Computed values

Task: estimate the ωB97M-V/SMD//B3LYP-D4 with no outer waters result for the aqueous [Pt(OH)₂(H₂O)₄]²⁺ ion (octahedral, singlet).
Answer: highest occupied molecular orbital (HOMO) energy -10.974 eV, LUMO level (possibly a diffuse orbital) -1.041 eV, solvation energy ΔE_solv in implicit solvent -996.5 kJ mol⁻¹ and dipole moment relative to the centre of mass 1.99 D

Task: estimate the ωB97M-V/SMD//B3LYP-D4 with no outer waters result for the [Pb(C₂H₂N₃)(H₂O)₃]⁺ cation in water (distorted seesaw, singlet, ligand bound by 1 ring N; ligand, in any protonation state: 1,2,4-triazole).
Answer: highest occupied molecular orbital (HOMO) energy -9.641 eV, LUMO level (possibly a diffuse orbital) 0.494 eV, solvation energy ΔE_solv in implicit solvent -373.6 kJ mol⁻¹ and dipole moment relative to the centre of mass 11.05 D

Task: estimate the ωB97M-V/SMD//B3LYP-D4 with no outer waters result for [MoO₃(C₂H₄NO₂)]− in water (distorted trigonal bipyramidal, singlet, ligand bound by 1 O on N and 1 carbonyl O, protonated at amide N; ligand, in any protonation state: acetohydroxamate).
Answer: highest occupied molecular orbital (HOMO) energy -9.217 eV, LUMO level (possibly a diffuse orbital) 0.858 eV, solvation energy ΔE_solv in implicit solvent -340.7 kJ mol⁻¹ and dipole moment relative to the centre of mass 15.19 D

Task: estimate the ωB97M-V/SMD//B3LYP-D4 with no outer waters result for the [Mg(H₂PO₄)(H₂O)₅]⁺ cation in water (octahedral, singlet, ligand bound by 1 phosphoryl O, protonated at phosphoryl O ×2; ligand, in any protonation state: phosphate).
Answer: highest occupied molecular orbital (HOMO) energy -10.830 eV, LUMO level (possibly a diffuse orbital) 0.417 eV, solvation energy ΔE_solv in implicit solvent -385.6 kJ mol⁻¹ and dipole moment relative to the centre of mass 19.24 D

Q: What does ωB97M-V/SMD//B3LYP-D4 with no outer waters give for the water-solvated [CrO₂(OH)₂] complex (tetrahedral, singlet)?
A: The highest occupied molecular orbital (HOMO) energy is -11.631 eV, the LUMO level (possibly a diffuse orbital) is -1.457 eV, the solvation energy ΔE_solv in implicit solvent is -52.8 kJ mol⁻¹ and the μ is 4.90 D.

Task: estimate the ωB97M-V/SMD//B3LYP-D4 with no outer waters result for the [Cd(C₃H₃N₂)(H₂O)₅]⁺ cation in water (octahedral, singlet, ligand bound by 1 ring N; ligand, in any protonation state: pyrazole).
Answer: highest occupied molecular orbital (HOMO) energy -9.004 eV, LUMO level (possibly a diffuse orbital) 0.401 eV, solvation energy ΔE_solv in implicit solvent -342.1 kJ mol⁻¹ and dipole moment relative to the centre of mass 13.41 D

Task: estimate the ωB97M-V/SMD//B3LYP-D4 with no outer waters result for the aqueous [Co(CH₄N₂S)(H₂O)₅]²⁺ ion (octahedral, quartet, ligand bound by 1 S; ligand, in any protonation state: thiourea).
Answer: highest occupied molecular orbital (HOMO) energy -9.205 eV, LUMO level (possibly a diffuse orbital) 0.367 eV, solvation energy ΔE_solv in implicit solvent -848.3 kJ mol⁻¹ and dipole moment relative to the centre of mass 9.68 D

Q: What does ωB97M-V/SMD//B3LYP-D4 with no outer waters give for the water-solvated [B(C₆H₅O₂)(OH)₂] complex (trigonal planar, singlet, ligand bound by 1 phenolic O, protonated at phenolic O; ligand, in any protonation state: catecholate)?
A: The highest occupied molecular orbital (HOMO) energy is -8.583 eV, the LUMO level (possibly a diffuse orbital) is 0.665 eV, the solvation energy ΔE_solv in implicit solvent is -58.7 kJ mol⁻¹ and the μ is 1.67 D.

Q: What does ωB97M-V/SMD//B3LYP-D4 with no outer waters give for the water-solvated [Au(C₃H₄N₂)(OH)] complex (linear, singlet, ligand bound by 1 ring N, protonated at ring N; ligand, in any protonation state: pyrazole)?
A: The highest occupied molecular orbital (HOMO) energy is -9.494 eV, the LUMO level (possibly a diffuse orbital) is 1.089 eV, the solvation energy ΔE_solv in implicit solvent is -81.9 kJ mol⁻¹ and the μ is 11.43 D.

Q: What does ωB97M-V/SMD//B3LYP-D4 with no outer waters give for [Ce(C₁₀H₁₂N₂O₈)(H₂O)₂]− in water (distorted dodecahedral, doublet, ligand bound by 2 amine N and 4 carboxyl O; ligand, in any protonation state: ethylenediaminetetraacetate)?
A: The highest occupied molecular orbital (HOMO) energy is -8.204 eV, the LUMO level (possibly a diffuse orbital) is 0.542 eV, the solvation energy ΔE_solv in implicit solvent is -420.0 kJ mol⁻¹ and the dipole moment relative to the centre of mass is 5.95 D.

Task: estimate the ωB97M-V/SMD//B3LYP-D4 with no outer waters result for [Sn(OH)₅(H₂O)]− in water (octahedral, singlet).
Answer: highest occupied molecular orbital (HOMO) energy -10.276 eV, LUMO level (possibly a diffuse orbital) 0.428 eV, solvation energy ΔE_solv in implicit solvent -350.1 kJ mol⁻¹ and dipole moment relative to the centre of mass 8.03 D

Q: What does ωB97M-V/SMD//B3LYP-D4 with no outer waters give for the water-solvated [Cu(C₂H₃O₂)₂(H₂O)₃] complex (square pyramidal, doublet, ligand bound by 2 carboxyl O; ligand, in any protonation state: acetate)?
A: The highest occupied molecular orbital (HOMO) energy is -10.258 eV, the LUMO level (possibly a diffuse orbital) is -0.519 eV, the solvation energy ΔE_solv in implicit solvent is -90.4 kJ mol⁻¹ and the μ is 3.59 D.

Q: What does ωB97M-V/SMD//B3LYP-D4 with no outer waters give for [Fe(C₃H₃NS)(H₂O)₅]³⁺ in aqueous solution (octahedral, sextet, ligand bound by 1 ring N; ligand, in any protonation state: thiazole)?
A: The highest occupied molecular orbital (HOMO) energy is -10.196 eV, the LUMO level (possibly a diffuse orbital) is -2.670 eV, the solvation energy ΔE_solv in implicit solvent is -1782.2 kJ mol⁻¹ and the dipole moment relative to the centre of mass is 17.37 D.

Q: What does ωB97M-V/SMD//B3LYP-D4 with no outer waters give for [WO₃(H₂SiO₄)]2- (solvent: water) (distorted trigonal bipyramidal, singlet, ligand bound by 2 O, protonated at O ×2; ligand, in any protonation state: silicate)?
A: The highest occupied molecular orbital (HOMO) energy is -9.712 eV, the LUMO level (possibly a diffuse orbital) is 0.747 eV, the solvation energy ΔE_solv in implicit solvent is -924.8 kJ mol⁻¹ and the dipole moment relative to the centre of mass is 9.30 D.

Q: What does ωB97M-V/SMD//B3LYP-D4 with no outer waters give for [FeCl₄]2- (solvent: water) (tetrahedral, quintet)?
A: The highest occupied molecular orbital (HOMO) energy is -7.995 eV, the LUMO level (possibly a diffuse orbital) is 0.859 eV, the solvation energy ΔE_solv in implicit solvent is -698.4 kJ mol⁻¹ and the dipole moment relative to the centre of mass is 0.02 D.

Task: estimate the ωB97M-V/SMD//B3LYP-D4 with no outer waters result for the [Co(C₃H₆NO₂)(H₂O)₄]⁺ cation in water (octahedral, quartet, ligand bound by 1 amine N and 1 carboxyl O; ligand, in any protonation state: L-alaninate).
Answer: highest occupied molecular orbital (HOMO) energy -9.461 eV, LUMO level (possibly a diffuse orbital) 0.491 eV, solvation energy ΔE_solv in implicit solvent -430.4 kJ mol⁻¹ and dipole moment relative to the centre of mass 20.27 D